Formula  System  Theory  Remark  Result
amorphous HfO2 with 6.7 OH/nm²  reaction O-H* + HfCl4 → O-HfCl3* + HCl at a full inhibitor layer of 1,2-ethanedithiol (bound by ethanedithiol + OH* → C2H5S2* + H2O; 3.3 per nm²), less one molecule per cell,, 1.19 nm² cell, gas at 10 Pa  transition-state theory on optB88-vdW//r²SCAN+rVV10  not checked against measurements; an unconfirmed saddle; one patch of a glass that a learned potential made; with estimated vibrations  Arrhenius activation energy of the reaction from the adsorbed state at 250 °C 0.89 eV; log10 of the forward rate constant from the adsorbed state (s⁻¹) at 250 °C 4.5; log10 of the reactive uptake coefficient at 250 °C -0.4
hydroxylated monoclinic ZrO2(-111), with 4.5 bridging OH per nm², carrying the product of O-H* + Ru(cymene)(chd) → O-Ru(cymene)(chd·H)*  H2 adsorbed, 1.33 nm² cell  r²SCAN+rVV10  -  adsorption-induced change in cell dipole moment, positive with the positive end outward 0.02 e Å; zero-point energy correction to the adsorption energy 0.10 eV; ΔS_ads (harmonic, 250 °C, 1 bar) -99 J/(mol K)
amorphous SiO2 with 4.1 OH/nm²  reaction O-[C4H12NSi]* + Mo(NMe2)4 → O-Mo(NMe2)3* + [C4H12NSi]NMe2 (Mo(NMe2)4 = tetrakis(dimethylamido)molybdenum) at a full inhibitor layer of bis(dimethylamino)dimethylsilane (bound by SiMe2(NMe2)2 + H* → SiC4H12N* + C2H7N; 2.1 per nm²), less one molecule per cell,, 1.45 nm² cell  HSE06-D3(BJ)//r²SCAN+rVV10  not checked against measurements; an unconfirmed saddle; one patch of a glass that a learned potential made; the reference layer relaxed to a lower form; the slab has a lower form  apparent barrier (transition state vs. separated reactants) 1.44 eV; activation barrier from the adsorbed state 2.28 eV
bare W(110)  reaction Hf(NMe2)4 → C8H23HfN4* + H* (by C-H scission; Hf(NMe2)4 = tetrakis(dimethylamido)hafnium) at a full inhibitor layer of butylsilane (bound by SiH3(nBu) → SiC4H11* + ½ H2; 4.7 per nm²), 1.48 nm² cell, gas at 10 Pa  transition-state theory on r²SCAN+rVV10  not checked against measurements; with estimated vibrations  Arrhenius activation energy of the reaction from the adsorbed state at 250 °C 2.45 eV; log10 of the attempt frequency for reaction from the adsorbed state in s⁻¹ at 250 °C 8.5; log10 of the forward rate constant from the adsorbed state (s⁻¹) at 250 °C -15.1; log10 of the reactive uptake coefficient at 250 °C -29.3
TiN(111) with a monolayer of O occupying the next N sites and an H:O ratio of 1:3 in that layer, versus amorphous SiO2 with 4.1 OH per nm²  initial uptake of bis(tert-butylimido)bis(dimethylamido)molybdenum with no inhibitor, precursor at 10 Pa  transition-state theory on optB88-vdW//r²SCAN+rVV10 (no better than guessing on published processes)  r2SCAN+rVV10 missed its lab check on sticking probabilities; first steps on ideal surfaces, not a film's selectivity; one patch of a glass that a learned potential made; the slab has a lower form; this approach missed its lab check on selectivity; uptake on SiO2 may be too high; uptake on oxidised TiN may be too high  log₁₀ of the uptake-rate ratio of oxidized TiN to SiO2 at 150 °C 0.0; log₁₀ of the uptake-rate ratio of oxidized TiN to SiO2 at 250 °C 0.0; log₁₀ of the uptake-rate ratio of oxidized TiN to SiO2 at 350 °C 0.0
bare Cu(111) surface  reaction [C6H5S]* + Ru(tmm)(CO)3 → [C6H5S]Ru(tmm)(CO)2* + CO (Ru(tmm)(CO)3 = tricarbonyl(trimethylenemethane)ruthenium) at a full inhibitor layer of benzenethiol (bound by PhSH → C6H5S* + ½ H2; 5.4 per nm²), 1.48 nm² cell, gas at 10 Pa  transition-state theory on rev-vdW-DF2//r²SCAN+rVV10  not checked against measurements; from a constrained structure, not a true saddle; the final products' energy is unknown; with estimated vibrations  log10 of the net turnover frequency in s⁻¹ at 150 °C, neglecting competing reactions -112.9; log10 of the net turnover frequency in s⁻¹ at 250 °C, neglecting competing reactions -91.5; log10 of the net turnover frequency in s⁻¹ at 350 °C, neglecting competing reactions -77.0
bare W2N(001) with the tetragonal β-Mo2N structure  MoO2Cl2 adsorbed on a full inhibitor layer of (dimethylamino)trimethylsilane (bound by SiMe3(NMe2) → SiC5H14N* + ½ H2; 2.0 per nm²), 1.46 nm² cell  r²SCAN+rVV10  its electronic state is in doubt; the slab has a lower form  minimum interatomic distance between Cl of the adsorbed molecule and W of the substrate surface 2.48 Å; minimum interatomic distance between O of the adsorbed molecule and W of the substrate surface 1.92 Å; Δz of the precursor's Mo from the undisturbed layer's top heavy atom, positive above it -2.8 Å; total Bader charge of the adsorbed molecule -1.78 e
bare Mo(110) surface  reaction CHO2* + H2 → HCOOH + H* at a full inhibitor layer of HCOOH (bound by HCOOH → CHO2* + ½ H2; 7.2 per nm²), 1.54 nm² cell, gas at 10 Pa  transition-state theory on optB88-vdW//r²SCAN+rVV10  r2SCAN+rVV10 missed its lab check on layers' densities and losses; a lower path may exist; the saddle may be that of another motion  Arrhenius activation energy of the reaction from the adsorbed state at 250 °C 1.61 eV; log10 of the forward rate constant from the adsorbed state (s⁻¹) at 250 °C -4.2; log10(k_rev/s⁻¹) at 250 °C 5.3; log10 of the reactive uptake coefficient at 250 °C -17.0
distorted bare cubic TaN(100) surface  reaction Ta(NMe2)5 → Ta(NMe2)4* + NMe2* (Ta(NMe2)5 = pentakis(dimethylamido)tantalum) at a full inhibitor layer of aniline (bound by aniline → C6H6N* + ½ H2; 3.9 per nm²), 1.54 nm² cell, gas at 10 Pa  transition-state theory on r²SCAN+rVV10  not checked against measurements; a structure isn't fully relaxed; from a constrained structure, not a true saddle; its electronic state is in doubt; the final products' energy is unknown; the ideal slab's distortion is peculiar to this cell; with estimated vibrations  log10 of the net turnover frequency in s⁻¹ at 150 °C, neglecting competing reactions -76.2; log10 of the net turnover frequency in s⁻¹ at 250 °C, neglecting competing reactions -62.7; log10 of the net turnover frequency in s⁻¹ at 350 °C, neglecting competing reactions -53.5
bare Ru(0001) surface  bis(ethylcyclopentadienyl)ruthenium adsorbed on a full inhibitor layer of (tert-butyl)(dimethylamino)dimethylsilane (bound by SiMe2(tBu)(NMe2) → SiC8H20N* + ½ H2; 1.9 per nm²), 1.57 nm² cell, gas at 10 Pa  transition-state theory on r²SCAN+rVV10  not checked against measurements; with estimated vibrations  log10 of the equilibrium fractional coverage of the molecular (non-dissociated) precursor state at 250 °C, ignoring its reactions -6.9
amorphous WO3 with 4.1 OH per nm² (a model of tungsten's native oxide), carrying the product of Ru(PhEt)(Et-chd) → Ru(PhEt)* + Et-chd  H2 adsorbed, 1.46 nm² cell  transition-state theory on HSE06-D3(BJ)//r²SCAN+rVV10  not checked against measurements; one patch of a glass that a learned potential made; the precursor's own reaction is doubtful  150 °C rate constant for desorption as the intact molecule, as log10(k/s⁻¹) 12.8; 250 °C rate constant for desorption as the intact molecule, as log10(k/s⁻¹) 12.9; 350 °C rate constant for desorption as the intact molecule, as log10(k/s⁻¹) 12.9; 450 °C rate constant for desorption as the intact molecule, as log10(k/s⁻¹) 12.9
bare (100) face of TiC  reaction HfCp(NMe2)3 → C11H22HfN3* + H* (by C-H scission; HfCp(NMe2)3 = (cyclopentadienyl)tris(dimethylamido)hafnium), 1.21 nm² cell, gas at 10 Pa  transition-state theory on r²SCAN+rVV10  this method missed its lab check on sticking probabilities; the product can fall back, so it assumes a further step that takes 1 s; with estimated vibrations  log10 of the net turnover frequency in s⁻¹ at 150 °C, neglecting competing reactions -7.2; log10 of the net turnover frequency in s⁻¹ at 250 °C, neglecting competing reactions -9.6; log10 of the net turnover frequency in s⁻¹ at 350 °C, neglecting competing reactions -11.2; log10 of the net turnover frequency in s⁻¹ at 450 °C, neglecting competing reactions -12.4
bare (100) face of TiN  reaction Ru(tmm)(CO)3 → Ru(tmm)(CO)2* + CO* (Ru(tmm)(CO)3 = tricarbonyl(trimethylenemethane)ruthenium) at a full inhibitor layer of isopropanol (bound by iPrOH → C3H7O* + ½ H2; 5.0 per nm²), 1.78 nm² cell  r²SCAN+rVV10  -  d(Ru–C) of the reacting pair at the TS 3.08 Å; d(C–Ti) of the reacting pair at the TS 4.20 Å
Si0.5Ge0.5(100)-(2×1) slab with one H adsorbed on each atom of the surface dimers  reaction Ge-H* + SiH3Cl → Ge-Cl* + SiH4, 1.22 nm² cell  ωB97M-V//r²SCAN+rVV10  r2SCAN+rVV10 missed its lab check on barriers; one random arrangement of the alloy  activation barrier from the adsorbed state 1.72 eV; apparent barrier (transition state vs. separated reactants) 1.37 eV
bare Pt(111) surface  reaction Hf(NMe2)4 → C8H23HfN4* + H* (by C-H scission; Hf(NMe2)4 = tetrakis(dimethylamido)hafnium) at a full inhibitor layer of butanal (bound by butanal → C4H7O* + ½ H2; 5.4 per nm²), 1.67 nm² cell  r²SCAN+rVV10  an unconfirmed saddle; the inhibitors move aside, over an unknown barrier; the reference layer relaxed to a lower form  d(C–H) of the reacting pair at the TS 1.79 Å; d(H–Pt) of the reacting pair at the TS 3.32 Å; d(C–Pt) of the reacting pair at the TS 3.33 Å
a-Al2O3 at 7.2 OH nm⁻² with surface-bound O-Ru(C6H6)(chd·H)* from the Ru(C6H6)(chd) + O-H* step that moves H onto chd  H2 adsorbed, 1.11 nm² cell  transition-state theory on rev-vdW-DF2//r²SCAN+rVV10  not checked against measurements; one patch of a glass that a learned potential made; the slab has a lower form  E_a(molecular desorption, 250 °C) in the Arrhenius rate law 0.02 eV; 150 °C rate constant for desorption as the intact molecule, as log10(k/s⁻¹) 12.9; 250 °C rate constant for desorption as the intact molecule, as log10(k/s⁻¹) 12.9; 350 °C rate constant for desorption as the intact molecule, as log10(k/s⁻¹) 12.9; 450 °C rate constant for desorption as the intact molecule, as log10(k/s⁻¹) 12.9